Computed values

Compound & Symmetry & Case & Functional & Remark & Result \\
\hline
acid–base equilibrium [In(NH3)3(H2O)3]³⁺ ⇌ H⁺ + [In(NH3)3(OH)(H2O)2]²⁺ in aqueous medium & - & - & PBE0-D3(BJ)/SMD//B3LYP-D4 with no outer waters and a literature proton hydration energy & the same calculation in ωB97M-V/SMD missed its lab check; the method's mean absolute error on like measurements is 4.1 log units & pKa value at 25 °C 3.8 \\
gas-phase reaction BH2(iBu) → BH + isobutane & - & - & transition-state theory on r2SCAN-D4//PBE0-D3(BJ) & not checked against measurements; the saddle lies below the separated products; the program warned about an electronic state & decadic logarithm of k∞ in s⁻¹ at a temperature of 200 °C -28.1; decadic logarithm of k∞ in s⁻¹ at a temperature of 300 °C -20.8; decadic logarithm of k∞ in s⁻¹ at a temperature of 400 °C -15.8 \\
Pd adatom on free-standing O-doped 1H-MoS2 monolayer (one upper-face S replaced by O) & - & - & HSE06+rVV10 on r2SCAN+rVV10 geometries & the same calculation in r2SCAN+rVV10 missed its lab check & binding energy at the global-minimum site with respect to the free atom, positive if bound 2.15 eV; energy relative to an adatom on the pristine sheet at its deepest site 0.00 eV \\
the aqueous cleavage of the Si-Sn bond of Si(OH)3-SnH3 (a cluster model of SiGeSn) by HF2⁻ & - & 3 further explicit waters, etchant at 1 mol/L, associative path & ωB97M-V/SMD//B3LYP-D4 & this method missed its lab check & ΔE‡_elec(gas) contribution to ΔG‡ (25 °C) -110.8 kJ mol⁻¹; ΔΔG‡_solv (continuum model, 25 °C) 79.2 kJ mol⁻¹; zero-point energy contribution to the Gibbs free energy of activation at 25 °C 14.0 kJ mol⁻¹; thermal enthalpy contribution to the Gibbs free energy of activation at 25 °C -2.1 kJ mol⁻¹; −TΔS‡ at 25 °C 58.4 kJ mol⁻¹ \\
amorphous Ga-Zn oxide (Ga:Zn = 1:5) & - & H atom (neighbours Ga at 1.70 Å (which has 3 O), Ga at 1.73 Å (3 O); nearest O at 2.65 and 2.68 Å) at an O vacancy holding one H (charge 0; as H on metal; the missing O was bonded to 2 Ga and 1 Zn; nearest metals Ga at 1.9 Å, Ga at 2.0 Å, Ga at 2.5 Å, Zn at 2.5 Å and Zn at 3.1 Å) & r²SCAN & not checked against measurements; a learned potential made the glass; this form is never the stable one in HSE06 & ¹H Fermi contact hyperfine coupling 23.3 MHz; weakest principal hyperfine coupling to the hydrogen-1 nucleus 20.1 MHz; principal hyperfine parameter Aii of ¹H (second largest in magnitude) 21.1 MHz; strongest principal hyperfine coupling to the hydrogen-1 nucleus 28.7 MHz \\
interface between SiO2 and Si(001) & - & Si dangling bond (backed by three Si, a model of the Pb1 centre) with added O near the interface, d_int = 0.7 Å (in Si, from interface #2) & HSE & one site in one model; one charge is only metastable; a lower structure may be missing; the passivant also bonds to other atoms; the defect moves or rebonds away from this site; a nearby site is lower; this method missed its lab check & Fermi energy relative to the Si VBM at which charge states 0 and -1 are equally stable 1.24 eV \\
the aqueous equilibrium NH3OH⁺ ⇌ NH2OH + H⁺ & - & ligand, in any protonation state: hydroxylamine & PBE0-D3(BJ)/SMD//B3LYP-D4 with 12 explicit outer waters & the method's mean absolute error on like measurements is 1.6 log units & pKa value at 25 °C 5.7 \\
the reaction Sc(Cp)* → Sc(cyclo[CCHCHCHCH])* + H* on Sc/Si-terminated ScSi(010) (axes c < a < b) & - & - & r2SCAN+rVV10//rev-vdW-DF2 & this method puts whole depositions too far uphill; the program warned about an electronic state & ΔE of reaction with adsorbates at infinite separation -0.20 eV \\
CF3I adsorbed on α-cristobalite SiO2(101) with 4.9 × 10¹⁴ single silanols per cm² & - & adsorbed without dissociation, 0.61/nm² & rev-vdW-DF2//r2SCAN+rVV10 & the same calculation in r2SCAN+rVV10 missed its lab check & ΔE_ads (negative means binding) -0.30 eV \\
MoO2(NH3)Br2* rearrangement to MoO2(HBr)(NH2)Br* over Mo/N-terminated β-Mo2N(001) & - & - & optB88-vdW//rev-vdW-DF2 & this method puts whole depositions too far uphill & ΔE of reaction with adsorbates at infinite separation 1.36 eV \\
clean (100) surface of silicon with p(2×2) ordering of buckled dimers & - & surface Si atom (bonded to 3 Si, and to O of the adsorbate; 0.5 Å below the adsorbate-free surface's top heavy atom) beside intact adsorbed Mo(CO)6, adsorbate coverage of 0.85 per nm² & r2SCAN on r2SCAN+rVV10 geometries & at best metastable, as a reacted form is lower & Bader charge on Si in the ground state 0.40 e; q_Bader(Si) with the core hole (hole charge included) -0.51 e \\
aqueous conversion of [Hf(SO4)(H2O)7]²⁺ (square antiprismatic, singlet, ligand bound by 1 sulfuryl O) to [Hf(HSO4)(OH)(H2O)6]²⁺ (square antiprismatic, singlet, ligand bound by 1 sulfuryl O, protonated at sulfuryl O) & - & balanced by liquid water; ligand, in any protonation state: sulfate & LC-ωPBE-D3(BJ)/SMD//B3LYP-D4 with no outer waters & not checked against measurements & standard Gibbs energy change at 25 °C 13.7 kJ mol⁻¹ \\
O vacancy–H complex near the amorphous Al2O3/bixbyite In2O3(001) interface & - & 4.7 Å inside the bixbyite In2O3 layer, measured from interface 1 & HSE & one site in one model; the passivant doesn't stay bonded at the defect; this method missed its lab check & A_iso(115In) of the atom with the highest spin population, q = +2 1118.9 MHz \\
amorphous oxide with a metal composition of In:Ga:Zn = 3:1:2 & - & O atom (bonded to 1 In, 1 Ga and 1 Zn; 2.84 Å from the defect) at an O vacancy (charge +2; the missing O was bonded to 1 In and 3 Zn; nearest metals Zn at 2.2 Å, In at 2.3 Å, Zn at 2.5 Å, Zn at 2.5 Å and Zn at 3.4 Å) & r²SCAN & not checked against measurements; a learned potential made the glass; without the cell's charged background, about 0.2 eV higher per unit of positive charge; with the core hole its sign may differ & initial-state O 1s core-level binding energy shift relative to the O average in the defect-free film 0.45 eV; defect-induced initial-state shift in the O 1s binding energy of the same atom 0.52 eV \\
a-Si4O5N2 & - & one HF molecule, at the bottleneck of one simulation cell, within a ring of 8 Si, 3 N and 5 O, centered 1.91 Å from the nearest atom of the unperturbed glass, shortest contact H···O 1.80 Å & transition-state theory on r2SCAN+rVV10 & not checked against measurements; a learned potential made the glass; may hold only below about 10^3 Pa; for the intact gas, which may also react with the glass; uncertain by an order of magnitude or more; a real film may be far more permeable & common logarithm of that cell's permeation coefficient in mol/(m s Pa) for a dilute gas at 25 °C -25.7 \\
monoclinic Ga2O3 & - & lanthanum incorporated on the gallium sublattice, neutral defects on octahedrally coordinated Ga sites at 1×10²⁰ cm⁻³, orientation-averaged & PBEsol (partly with r2SCAN force constants) + T-matrix and Boltzmann transport & the same calculation in r2SCAN missed its lab check & phonon thermal conductivity at 200 K 16.3 W m⁻¹ K⁻¹; phonon thermal conductivity at 400 K 9.08 W m⁻¹ K⁻¹; phonon thermal conductivity at 600 K 6.42 W m⁻¹ K⁻¹ \\
pristine RuAl(110) & - & surface Ru atom (bonded to H, 6 Al and 4 Ru, and to Cl of the adsorbate; 0.1 Å above the adsorbate-free surface's top heavy atom) beside reacted HCl (split into Cl (on Al and Ru) and H (on Ru)), adsorbate coverage of 1.00 per nm² & PBEsol ΔSCF on r2SCAN+rVV10 geometries & its lab check passed, but had no case like this; other products may be lower & Ru 3d5/2 relative binding energy (substrate line set to zero) 0.12 eV \\
amorphous WO3 with 4.1 OH per nm² (a model of tungsten's native oxide) & - & reaction OH* + aniline → NHPh* + H2O, 1.46 nm² cell & r2SCAN+rVV10 & not checked against measurements; one patch of a glass that a learned potential made & reaction energy between isolated reactants and isolated products 0.01 eV; ΔE, separated reactants → separated products, annealed surface -0.09 eV \\
the third intermediate in the aqueous cleavage of the Si-O bond of Si(OH)F2-OSiH3 (a cluster model of SiO2) by water (helped by acetic acid) & - & 3 further explicit waters, etchant at 1 mol/L, associative path; at this point: adduct & ωB97M-V/SMD//B3LYP-D4 & - & Si-O Wiberg bond order (bond to the leaving group) 0.39; IAO net charge q(Si) of the central atom 1.97 e; net atomic charge of the leaving O from IAO population analysis -0.87 e \\
reduced-density amorphous InGaZnO4 (ρ = 4.75 g cm⁻³) & - & In atom (neighbours O at 2.10, 2.17, 2.19 and 2.20 Å; H at 1.75 Å; nearest metal Ga at 2.95 Å; 1.75 Å from the defect) at interstitial H (charge -1; as H on metal; nearest metals In at 1.7 Å, Ga at 2.8 Å, Ga at 3.5 Å and Zn at 3.7 Å) & LAK ΔSCF on r2SCAN geometries & not checked against measurements; a learned potential made the glass; usually not the lowest form at this charge; without the cell's charged background, about 0.2 eV higher per unit of positive charge & indium 3d core-level binding energy minus its mean value in the film without defects -0.59 eV \\
the reaction CO2* → CO* + O* on Mo(110) & - & - & r2SCAN+rVV10//rev-vdW-DF2 & not checked against measurements & ΔE of reaction with adsorbates at infinite separation -1.56 eV \\
YRe4Si2 & P4_2/mnm, tetragonal & at the r2SCAN equilibrium geometry & r2SCAN + spin-orbit coupling & - & ρλ along the a axis at constant λ 25.2 ×10⁻¹⁶ Ω m²; c-axis ρ₀λ figure of merit in the constant-mean-free-path approximation 10.9 ×10⁻¹⁶ Ω m²; resistivity times electron mean free path (same λ for all states, from the directional mean of the conductivity) 17.5 ×10⁻¹⁶ Ω m² \\
Rh & Fm-3m, cubic & (111)[11-2] shear with a fixed superimposed hydrostatic pressure of 4 GPa, other stresses relaxed to their hydrostatic values, stress and strain in excess of the hydrostatic preload & r²SCAN & - & Rh–Rh distance for the most elongated Rh–Rh neighbor pair under 0% shear strain 2.675 Å; Rh–Rh distance for the most elongated Rh–Rh neighbor pair under 1.4% shear strain 2.692 Å; Rh–Rh distance for the most elongated Rh–Rh neighbor pair under 3.5% shear strain 2.718 Å; Rh–Rh distance for the most elongated Rh–Rh neighbor pair under 7% shear strain 2.765 Å; Rh–Rh distance for the most elongated Rh–Rh neighbor pair under 10.5% shear strain 2.817 Å; Rh–Rh distance for the most elongated Rh–Rh neighbor pair under 12.2% shear strain 2.845 Å \\
germanium (100) surface, 2×1 dimer reconstruction, with one hydrogen atom on each dimer atom & - & reaction Ge-H* + SiH3Me → Ge-SiH2Me* + H2 (SiH3Me = methylsilane), supercell area of 1.28 nm² & r2SCAN+rVV10 & other bonds change too & H-H separation at the saddle point (bond formed in the reaction) 0.84 Å; dTS(Si–Ge) of the bond formed in the reaction 3.71 Å; dTS(Ge–H) of the bond cleaved in the reaction 2.16 Å; dTS(Si–H) of the bond cleaved in the reaction 1.90 Å; TS imaginary frequency (lower bound) 396 1/cm; zero-point energy correction to the transition-state energy relative to the separated reactants 0.00 eV \\
pair of neutral Cl and I atoms in vacuum & - & zero of energy at infinitely separated atoms, lowest electronic state obtained & scalar-relativistic PBE0 & not checked against measurements & pair potential V(r) at r = 0.6 Å 958.2 eV; pair potential V(r) at r = 0.7 Å 575.3 eV; pair potential V(r) at r = 0.8 Å 363.6 eV; pair potential V(r) at r = 0.9 Å 241.9 eV; pair potential V(r) at r = 1 Å 163.7 eV; pair potential V(r) at r = 1.1 Å 111.5 eV \\
Ti dopant on the Hf site at the 180° (010) domain wall in orthorhombic Pca2_1 HfO2 & - & unflipped tetragonal distortion, zero polar-layer shift across the wall, q = 0, defect at x = 0, y = 0, z = 0 of the nonpolar parent cell, areal density 1/(53 Å²) on the wall & PBEsol on r2SCAN+rVV10 geometries & not checked against measurements & binding energy of the defect to the domain wall, positive for attraction 0.256 eV; unsigned energy difference of the defect between the two domains 0.001 eV \\
the gas-phase dissociative ionization e⁻ + AlMePh → AlMe + Ph⁺ + 2 e⁻ & - & - & B2GP-PLYP-D3(BJ)//ωB97X-D3(BJ) & not checked against measurements & thermodynamic threshold energy at 0 K 10.58 eV \\
solid Fe(tBu-amd)2 & - & molecular crystal, space group Aea2, 2 formula units per primitive cell & rev-vdW-DF2 & - & mass per unit volume 1.156 g/cm³; shortest of the three unit-cell edge lengths 11.322 Å; middle lattice constant 13.521 Å; length of the longest crystallographic axis 14.807 Å; wavenumber of the softest optical mode at Γ 36 1/cm \\
gaseous tBu-amd & - & name: the neutral radical of the N,N'-di-tert-butylacetamidinato ligand & binary-encounter-Bethe (BEB) theory on Hartree-Fock orbitals with an ωB97M-V threshold & - & total electron-impact ionization cross section at the peak 28.5 Å² \\
gaseous Al(iPr-fmd)3 & - & iPr-fmd: N,N'-diisopropylformamidinato & PBE0-D3(BJ) & - & shortest Al–N bond distance between the central atom and a ligand 1.991 Å; longest Al-N bond length, centre to ligand 2.023 Å; IAO net atomic charge on the central aluminum atom 1.05 e; QTAIM charge on the central Al 2.52 e \\
amorphous HfO2 film surface with an areal OH density of 6.7/nm² & - & reaction C6H12BO3* + H* → C6H13BO3 at a full inhibitor layer of pinacolborane (bound by HBpin + H* → BC6H12O2* + H2; 3.3 per nm²), supercell area of 1.19 nm² & transition-state theory on HSE06-D3(BJ)//r2SCAN+rVV10 & r2SCAN+rVV10 missed its lab check on layers' densities and losses; one patch of a glass that a learned potential made & forward Arrhenius activation energy at 250 °C 1.20 eV; lg(k_forward/s⁻¹) at 250 °C 1.4; log10 of the rate constant of the reverse reaction in s⁻¹ at 250 °C 9.7; Arrhenius desorption energy E_des of the gaseous product, T = 250 °C 1.26 eV; base-10 logarithm of the product desorption rate constant in s⁻¹ at 250 °C 6.6 \\
antipolar orthorhombic (Pbca) HfO2 with Ce on 6.25% of the cation sites & - & clamped to the polar phase's (001) plane at -2% biaxial strain, in its own lowest orientation, one quasi-random Hf30Ce2O64 cell & r2SCAN+rVV10 & - & volume/cation 33.39 Å3; σin-plane, mean (+ tensile, − compressive) 0.1 GPa \\